Calculated properties

According to GGA-PBEsol, the Co4ZnGa3 (11-20) surface (R-3m) (10.0 Å slab) has a mean distance to the nearest neighbour of 2.415 Å, a distance between the film's outermost nuclei of 8.363 Å and a shortest distance between two atoms of 2.369 Å.